Computed values

CdMg5S3Se3 (space group Pmm2) | hybrid DFT (HSE06) | volume per atom: 19.5 Å^3/atom
Cd3STe2 (space group Imm2) | PBEsol+D4+SOC | volume per atom: 30.0 Å^3/atom